DFT results

| formula | symmetry | system | method | remark | result |
|---|---|---|---|---|---|
| monoclinic WFeLaNaO₆ | P2₁ | Zr dopant on a La site, 1/4 substitution | optB88-vdW | - | density of states within about 0.4 eV of the Fermi level 0.294 states/eV per atom; spin polarisation near the Fermi level -99.63 %; net spin moment of the cell 15 μB; largest spin moment on one atom 3.518 μB |
| trigonal MoNbSi₂C₄ | P3m1 | P dopant on a Si site (site 1 of 2), 1/8 substitution | PBEsol | - | density of states within about 0.4 eV of the Fermi level 0.458 states/eV per atom |
| monoclinic Pd₃Sr₂ | C2/c | Ba dopant on a Sr site, 1/12 substitution | rev-vdW-DF2 | - | density of states within about 0.4 eV of the Fermi level 0.341 states/eV per atom |
| tetragonal Al₃AgAu₄Ca₂ | P4̄m2 | - | r²SCAN+rVV10 | - | density of states within about 0.4 eV of the Fermi level 0.393 states/eV per atom |
| tetragonal InIrCa₂N | P4/mmm | - | r²SCAN+SOC | - | density of states within about 0.4 eV of the Fermi level 0.426 states/eV per atom |
| monoclinic Ga₃AlMg₁₀Ca₂ | C2 | - | BEEF-vdW | - | density of states within about 0.4 eV of the Fermi level 0.385 states/eV per atom |
| orthorhombic Ti₄N | Cmmm | neutral interstitial N, 30-atom host supercell | TM | - | density of states within about 0.4 eV of the Fermi level 0.796 states/eV per atom |
| monoclinic TiZrS₂Se₂ | C2/m | - | r²SCAN+D3(BJ) | - | density of states within about 0.4 eV of the Fermi level 0.311 states/eV per atom |
| tetragonal Ni₂NbSi₂ | I4/mmm | - | HISS | - | density of states within about 0.4 eV of the Fermi level 0.290 states/eV per atom |
| MgLaPt | P31m | - | r2SCAN | - | density of states within about 0.4 eV of the Fermi level 0.693 states/eV per atom |
| monoclinic Nb₄Ta₂C₃ | Cm | Mo dopant on a Nb site (site 4 of 4), 1/12 substitution | PBEsol | - | density of states within about 0.4 eV of the Fermi level 0.429 states/eV per atom |
| Ag | - | Pb at a substitutional site, 1/27 substitution | r²SCAN-L | doubtful | density of states within about 0.4 eV of the Fermi level 0.277 states/eV per atom |